Calculated properties

formula	space group	system	method	remark	result
hexagonal V₂AlC (vanadium aluminium carbide)	P6₃/mmc	interstitial Co diffusion	RPBE on r2SCAN geometries	not checked against measurements	migration energy in the (001) plane 0.39 eV; upper bound on the 3D migration barrier 4.90 eV; dissolution energy of Co at the rate-limiting saddle point (reference: bulk cobalt) 2.43 eV
ferroelectric orthorhombic hafnium(IV) oxide	-	interstitial Pd diffusion, path: the lowest for long-range travel along one line, charge 0	DFT-HSE06	not checked against measurements	Em 0.86 eV; volume of migration, defined as +∂Em/∂p 3.0 Å^3; ∂Em/∂ε_biax in the (001) plane, tensile strain positive -137 meV/%; dE_m/dε (uniaxial stress ∥ [100], tensile ε > 0) -80 meV/%